Calculated properties

With rev-vdW-DF2, we obtain for SiHBr3 on (131)-oriented C54 TiSi2 with a mixed Si/Ti terminating layer (crystal axes chosen so that a < b < c) (remark: some starts fell apart, so it may be short-lived) a shortest adsorbate-to-substrate Br–Ti bond distance of 2.71 Å, a longest Br-Si bond length in the adsorbate of 2.31 Å and a length of the Si–H bond in the adsorbed state of 1.50 Å.